Calculated properties

r²SCAN + SOC gives monoclinic C13H23BrO in P2_1 a VB spin splitting of 1 meV and a SOC-induced conduction-band spin splitting of 0.00 meV. r2SCAN predicts that tetragonal CaRh2GaGe in I4mm has a magnitude of the Ge quadrupole coupling constant of 17.3 MHz and a highest-frequency Ge NQR line of 2.89 MHz. r2SCAN predicts that monoclinic YCuSe2 in P2_1/c has a DOS effective mass m_d* of the conduction band of 0.41 m_0, a CB effective density of states at room temperature of 6.5e+18 per cm³, a ΔE to next CB of 0.96 eV, an effective hole mass of 0.61 m_0, a valence band DOS mass of 0.85 m_0 and a VB effective density of states at room temperature of 2e+19 per cm³. r²SCAN+rVV10 gives rhombohedral Rb3K4NaBr8 in R-3m an effective mass of electrons of 0.39 m_0. r2SCAN predicts that tetragonal YbCmV2O8 in I-4m2 has a formation energy per atom of -3.1 eV atom⁻¹. r²SCAN+rVV10 predicts that triclinic C34H42Cl2N2 in P-1 has an average Bader charge of C of 0.05 e, an average Bader charge of H of 0.02 e, an average Bader charge of N of -1.08 e and an average Bader charge of Cl of -0.27 e. r²SCAN+rVV10 gives triclinic Ag4Hg3Sn2Se9 in P1 an Ag 4d electron count per atom (filled states) of 9.8, an occupied Ag 4d band center relative to the valence band maximum of -3.34 eV, a Hg 5d electron count per atom (filled states) of 9.9, an occupied Hg 5d band center relative to the valence band maximum of -6.78 eV, a Sn 5s electron count per atom (filled states) of 1.3 and an occupied Sn 5s band center relative to the valence band maximum of -8.21 eV. r²SCAN+U gives layered Li2MnO3 in C2/m a bandgap pressure coefficient α_P of 26.9 meV/GPa, a theoretical derivative of the band gap with respect to ln V of -3.36 eV, a theoretical dE_g^dir/d ln V of -3.54 eV, a logarithmic volume derivative of the magnetic moment of 0.29 and an incompressibility K of 125 GPa. r2SCAN gives cubic La6CoRuIn2 in Fm-3m (remark: metallic, and in good metals electrons carry most of the heat) a B/G ratio of 2.49, a compressional wave velocity of 3.35 km s⁻¹, a S-wave velocity V_S of 1.71 km s⁻¹, an average sound velocity of 1.92 km s⁻¹, a Debye temperature of 182 K and a minimum phonon thermal conductivity of 0.38 W/(m K). r2SCAN gives tetragonal ScMg2Zn in I4/mmm a minimum Sc–Zn interatomic distance of 2.79 Å, a minimum Mg–Zn interatomic distance of 2.83 Å and a distance between nearest magnesium atoms of 3.17 Å. r²SCAN+rVV10 gives tetragonal Cs2Sc2Sb2S in I4/mmm a magnitude of the Sc quadrupole coupling constant of 18.8 MHz, a highest-frequency Sc NQR line of 3.66 MHz, a V_zz at the Sb nucleus of -3.86 ×10²¹ V/m², a quadrupole asymmetry parameter for antimony of 0.00, a magnitude of the Sb quadrupole coupling constant of 50.7 MHz and a highest-frequency Sb NQR line of 15.2 MHz. r2SCAN predicts that orthorhombic Sc6SbSe4 in Cmcm has a minimum Sc–Se interatomic distance of 2.60 Å and a minimum Sc–Sb interatomic distance of 2.89 Å. r2SCAN gives tetragonal La2Ni3CuSn4 in P-4m2 a cell volume per atom of 21 Å³ per atom. r²SCAN+rVV10 predicts that C8H4N16O2 in P21/c has a V_zz at the O nucleus of 19.6 ×10²¹ V/m², a quadrupole asymmetry parameter for oxygen of 0.44, a magnitude of the O quadrupole coupling constant of 12.1 MHz and a highest-frequency O NQR line of 3.51 MHz. r²SCAN+rVV10 shifted to the HSE06 gap gives K2Ga2Se3 in C2/m a real part of the refractive index for E ∥ a at 589 nm of 2.52, a refractive index along the b axis at 589 nm of 2.53 and a n(589 nm, E ⊥ ab) of 2.65. r2SCAN predicts that tetragonal TiNi6Al in P4/mmm has a logarithmic volume derivative of the magnetic moment of 1.42 and an incompressibility K of 209 GPa.